DFT results

Within LDA, PbCdS2 (P3m1) (remark: doubtful) is found to have a reciprocal of the direction-averaged inverse hole effective mass of 0.616 m₀.
Within SevenNet-l3i5+D3(BJ) (machine-learned potential), In4PAs2Sb (Amm2) is found to have a Debye temperature (elastic) of 204.6 K.
alpha-zirconium monosilicide (Pnma) was studied in r²SCAN, where its Debye temperature (elastic) equals 532.3 K.
Within PBE, rhodium aluminide (R-3m) is found to have an electronic density of states near the Fermi level (within about 0.2 eV) of 0.743 states/eV per atom, a mean Fermi speed of 5.028 10⁵ m/s, an isotropic shear modulus μ (Hill approximation) of 66.92 GPa, an aggregate Young's modulus Y (VRH) of 177.5 GPa, a total energy with respect to the P3m1 structure of -324.6 meV atom⁻¹ and a Poisson's ratio (Voigt–Reuss–Hill average) of 0.326.
Within RPBE, HfVO4 (I-4m2) (no spin) (remark: doubtful: it includes the strain energy of another functional's geometry) is found to have an energy relative to the solution obtained from ferromagnetic initial spins of 219.9 meV per V atom.
TiSiC2 (R3m) (+1.6% uniaxial strain along [11-20], other dimensions held) was studied in GLLB-SC (remark: doubtful: the k-points may have missed a band edge, or a crossing of bands), where its calculated VBM–CBM gap equals 2.30 eV.
Within PBEsol, orthorhombic CaCl2 (Pnnm) (-2% biaxial strain in the (100) plane) is found to have a longest Cl bond length in the first coordination shell of 2.718 Å and a (100) out-of-plane strain of 2.344 %.
Within HSE06, AlGaPSb (R3m) (+3% (10-10) biaxial strain, out-of-plane dimension fixed) is found to have a calculated Eg (direct) of 0.740 eV.
MoS2Se2Ti (P3m1) was studied in rev-vdW-DF2 (remark: doubtful: it includes the strain energy of another functional's geometry), where its formation enthalpy equals -1.01 eV/atom.
Within r²SCAN, MnO6Si2Sr (C2/c) is found to have a magnetic moment of 0.00 μ_B/atom.
Within r²SCAN, Be3Ti (R-3m) is found to have a magnetic moment of 0.23 μ_B/atom.
AlAsInP (R3m) (biaxial ε∥ = +3%, (0001) plane) was studied in r²SCAN (remark: without LO-TO splitting), where its maximum zone-center phonon frequency (no LO-TO splitting) equals 359 cm⁻¹.